DFT results

the reaction HCOOH* → CHOH* + O* on Ir(100) | rev-vdW-DF2 (remark: this method missed its lab check) | forward barrier Ea,fwd, referenced to the adsorbed reactant 0.58 eV | apparent activation energy relative to the gas-phase reactant -0.27 eV
dissociation of adsorbed CH3OH into adsorbed CH3 and OH on Ru(0001) with 1.3 ethylbenzene (PhEt) molecules per nm² already adsorbed, 1.59 nm² cell, PhEt: ethylbenzene | rev-vdW-DF2 (remark: this method missed its lab check on clean surfaces' barriers; only an estimate, as no saddle converged) | forward barrier Ea,fwd, referenced to the adsorbed reactant 1.05 eV | activation energy of the reverse reaction from the separately adsorbed products 1.88 eV | apparent activation energy relative to the gas-phase reactant 0.43 eV
the reaction Cu(P(CH3)3)(acac)* → Cu(acac)* + P(CH3)3* on Al-terminated θ-CuAl2(001) precovered with 16.4 H per nm², 1.83 nm² cell, acac: acetylacetonate | rev-vdW-DF2 (remark: this method missed its lab check on clean surfaces' barriers; the surface itself rearranges; a bond is so stretched that an adsorbate may be little more than its pieces; the layer rearranges into a higher form than its reference, and a lower one may exist; an adsorbed state may be short-lived; it may split as it lands; the saddle has no imaginary mode on a rigid slab; may include a further rebuilding of the surface) | forward barrier Ea,fwd, referenced to the adsorbed reactant 0.87 eV
the reaction Mo(CH2CHCHCH2)3* → Mo(CH2CHCHCH2)2(CH2CHCHCH)* + H* on Mo(110) precovered with 9.1 NH per nm², 1.75 nm² cell | rev-vdW-DF2 (remark: this method missed its lab check on clean surfaces' barriers; an adsorbed state may be short-lived; the layer has a lower arrangement that the search missed; the barrier may be too low, as DFT didn't follow the whole path) | forward barrier Ea,fwd, referenced to the adsorbed reactant 0.99 eV
the reaction SiH2Br2* → SiH2Br* + Br* on Mo/Si-terminated tetragonal MoSi2(110) | optB88-vdW//rev-vdW-DF2 (remark: the same calculation in rev-vdW-DF2 missed its lab check; it probably has a faster way to split; the saddle is mainly another motion than the bond's breaking) | forward barrier Ea,fwd, referenced to the adsorbed reactant 0.20 eV | apparent activation energy relative to the gas-phase reactant -1.84 eV
SiH2I–I bond-breaking step SiH2I2* → SiH2I* + I* on Si-terminated Mo3Si(110) with 3.7 N(CH3)2 nm⁻² preadsorbed, 1.35 nm² cell | rev-vdW-DF2 (remark: this method missed its lab check on clean surfaces' barriers; the layer rearranges into a higher form than its reference, and a lower one may exist; the search may have missed a lower arrangement of the layer) | forward barrier Ea,fwd, referenced to the adsorbed reactant 0.11 eV | activation energy of the reverse reaction from the separately adsorbed products 0.66 eV | ΔEa,app (covered − clean), with gas-phase reference states 0.53 eV
elementary step CH3OH(ad) → CH2OH(ad) + H(ad) on acac-modified Rh(211) (ligand density 1.7 nm⁻²), 1.78 nm² cell, acac: acetylacetonate | rev-vdW-DF2 (remark: this method missed its lab check on clean surfaces' barriers; the barrier may be too high, as the path starts above the reactants' lowest state) | forward barrier Ea,fwd, referenced to the adsorbed reactant 0.75 eV | activation energy of the reverse reaction from the separately adsorbed products 0.83 eV
Cl–H bond cleavage in adsorbed HCl, leaving Cl* and H*, on Ni2Al3(10-11) with Al termination | optB88-vdW//rev-vdW-DF2 (remark: the same calculation in rev-vdW-DF2 missed its lab check) | forward barrier Ea,fwd, referenced to the adsorbed reactant 0.01 eV | apparent activation energy relative to the gas-phase reactant -0.27 eV
CH2C(CH2)N* → CH2CN* + CH2* on the Ni/Si-terminated NiSi(111) surface with 2.6 preadsorbed Ni atoms/nm², 1.16 nm² cell | r2SCAN+rVV10//rev-vdW-DF2 (remark: the same calculation in rev-vdW-DF2 missed its lab check on clean surfaces' barriers; the barrier may be too low, as DFT didn't follow the whole path) | forward barrier Ea,fwd, referenced to the adsorbed reactant 1.66 eV | activation energy of the reverse reaction from the separately adsorbed products 1.50 eV | ΔEa,app (covered − clean), with gas-phase reference states 0.51 eV
the reaction Hf(CH3O)(MeCp)2(CH3)(NH3)* → Hf(CH3O)(MeCp)2(CH3)* + NH3* on Hf/N-terminated HfN(100) | RPBE//rev-vdW-DF2 (remark: the barrier may be far too high, as the path may not begin at the reactant's lowest pose; only an estimate, as no saddle converged) | forward barrier Ea,fwd, referenced to the adsorbed reactant 0.60 eV
elementary step CHCCHCHO* + * → CCHCHO* + CH* on Pt(111) | optB88-vdW//rev-vdW-DF2 (remark: the same calculation in rev-vdW-DF2 missed its lab check; the saddle has no imaginary mode on a rigid slab) | forward barrier Ea,fwd, referenced to the adsorbed reactant 1.13 eV
decomposition of HF* to F* and H* on Si-terminated ZrSi2(021) (c < a < b) | r2SCAN+rVV10//rev-vdW-DF2 (remark: the same calculation in rev-vdW-DF2 missed its lab check) | forward barrier Ea,fwd, referenced to the adsorbed reactant 0.02 eV | apparent activation energy relative to the gas-phase reactant -0.48 eV